Calculated properties

Task: estimate the vdW-DF-cx result for TlPbBr$_{3}$ [Pnma, no. 62] (remark: doubtful: it includes the strain energy of another functional's geometry).
Answer: ΔH$_{f}$ -1.17 eV atom⁻¹

Q: What does HSE06 give for In$_{4}$GeO$_{4}$ [Cmc2$_{1}$, no. 36]?
A: The ΔH$_{f}$ is -1.10 eV atom⁻¹.

Q: What does HSE06 give for MgK2SnS4 [P-42m] (remark: doubtful: it includes the strain energy of another functional's geometry)?
A: The ΔH$_{f}$ is -1.03 eV atom⁻¹.

Task: estimate the vdW-DF-C09 result for Ti$_{7}$Mn$_{2}$ [C2/m, no. 12] (remark: doubtful: it includes the strain energy of another functional's geometry).
Answer: ΔH$_{f}$ -0.15 eV atom⁻¹

Task: estimate the rVV10 result for AuSnBi [I4mm].
Answer: ΔH$_{f}$ -0.01 eV atom⁻¹

Q: What does PET-OMat-S (machine-learned potential) give for ZrS [P63/mmc]?
A: The ΔH$_{f}$ is -1.61 eV atom⁻¹.

Q: What does LDA give for TaMnPd6 [P4/mmm] (remark: doubtful: it includes the strain energy of another functional's geometry)?
A: The ΔH$_{f}$ is -0.35 eV atom⁻¹.

Q: What does r2SCAN give for BaCu$_{3}$O$_{4}$ [Pm-3n, no. 223] (remark: doubtful: two programs disagree under PBEsol)?
A: The ΔH$_{f}$ is -1.07 eV atom⁻¹.

Task: estimate the mBEEF result for Nb2W5 [R-3m] (remark: doubtful: it includes the strain energy of another functional's geometry).
Answer: ΔH$_{f}$ -0.06 eV atom⁻¹

Q: What does SevenNet-0 (machine-learned potential) give for Li2USe3 [C2/m]?
A: The ΔH$_{f}$ is -1.24 eV atom⁻¹.

Task: estimate the rMS-RPBEl result for MnPbSb$_{2}$O$_{8}$ [Cmmm, no. 65] (remark: doubtful: it includes the strain energy of another functional's geometry).
Answer: ΔH$_{f}$ -1.16 eV atom⁻¹

Q: What does LDA give for SnAu$_{2}$InBi [P3m1, no. 156] (remark: doubtful: it includes the strain energy of another functional's geometry)?
A: The ΔH$_{f}$ is 0.12 eV atom⁻¹.

Q: What does r2SCAN give for Co$_{3}$Si$_{2}$ [R-3m, no. 166] (remark: doubtful: it includes the strain energy of another functional's geometry)?
A: The ΔH$_{f}$ is -0.25 eV atom⁻¹.

Q: What does PBEsol give for InNbPt$_{2}$ [P4/mmm, no. 123]?
A: The ΔH$_{f}$ is -0.53 eV atom⁻¹.

Task: estimate the HSE06 result for Co3AgAl4 [P3m1] (remark: doubtful: it includes the strain energy of another functional's geometry).
Answer: ΔH$_{f}$ -0.05 eV atom⁻¹

Q: What does HSE06 give for KInTe [Cmcm, no. 63] (remark: doubtful: it includes the strain energy of another functional's geometry)?
A: The ΔH$_{f}$ is -0.78 eV atom⁻¹.